Computed values

formula; symmetry; system; method; result
ZrMoO₄; I4₁/amd; Zr-site Hf (HfZr), 1 in 4; r2SCAN+rVV10; "calculated largest Eg near the Fermi energy 1.708 eV; calculated E_LUMO − E_HOMO 1.708 eV"
A15 Ta₃Sn; -; Sn-site Co (CoSn), 25% Co; optB88-vdW; density of states N(E) averaged over approximately EF ± 0.4 eV 1.215 states/eV per atom
Ni₂AgIn; P3̄m1; -; PET-OMat-S (machine-learned potential); cell volume per atom 16.9 Å^3/atom
CaZnGa3; I-4m2; -; DFT-r2SCAN; "unit-cell parameter a 4.180 angstrom; length of lattice vector c 10.91 angstrom"
Ir₃Zn₂Ga(010) surface; Cmmm; 12.7 Å film; DFT-r2SCAN; "mean nearest-neighbour (NN) spacing 2.578 angstrom; slab thickness between the outermost nuclei 10.91 angstrom; minimum nearest-neighbour distance 2.556 angstrom"
In2GaBAs4; Pmm2; C substituting for As (next to 2 B), 1 in 16; DFT-r2SCAN; "unit-cell parameter a 4.134 angstrom; b 7.828 angstrom; length of lattice vector c 5.565 angstrom; avg. dopant–NN distance (2 neighbors) 1.537 angstrom; ΔV_atom/V_atom -1.718 %"
Sr₆Sb₃O₂; -; (101)-oriented film, about 15 Å thick (on the ordered crystal's own axes); DFT-r2SCAN; density of states N(E) averaged over approximately EF ± 0.2 eV 0.613 states/eV per atom
ThCr2Si2-type BaRu₂As₂; -; neutral antisite Ru on the As sublattice (RuAs), 25-atom cell; DFT-r2SCAN; "average outward relaxation of the first-neighbor shell around the defect -0.203 angstrom; largest displacement of a host atom 0.333 angstrom"